DFT results

## CsBeP (C2/m, monoclinic)
r²SCAN results
low-frequency dielectric constant: 9.4

## NiRuIr (Imm2, orthorhombic)
r²SCAN results
ρ$_{calc}$: 15.25 g/cm³
energy above the convex hull of competing phases: 28 meV/atom
cohesive energy (E$_{coh}$): 6.03 eV per atom
DOS(E$_F$): 0.86 per eV per atom

## Tl$_2$BaSe$_2$ (R-3m, rhombohedral)
optB88-vdW results
ρ$_{calc}$: 6.78 g/cm³

## CsTlPo$_4$ (P4/mmm, tetragonal), wavelength: 633, thickness: 10
PBE results
minimum principal-axis plasma energy ħω_p,min: 0.51 eV
reflectance at 633 nm: 70 %
−Re(ε)/Im(ε) at a wavelength of 633 nm: 2.54
L* colour parameter: 85
CIELAB a*: -5
b*: 20

## CoSCl (Pmmn, orthorhombic)
r2SCAN+rVV10 results
net magnetic moment μ: 0.00 μ_B/atom

## Cs2KLaCl6 (Fm-3m)
r2SCAN+rVV10 results
ρ$_{calc}$: 2.97 g/cm³
energy above the convex hull of competing phases: 52 meV/atom
cohesive energy (E$_{coh}$): 3.98 eV per atom

## Lu$_2$IrSi$_3$ (P6/mmm, hexagonal)
r2SCAN+rVV10 results
heat of formation: -0.94 eV per atom

## Na3(N3)2F (Immm)
HSE06 results
remark: without LO-TO splitting
top zone-centre optical mode: 2262 cm^-1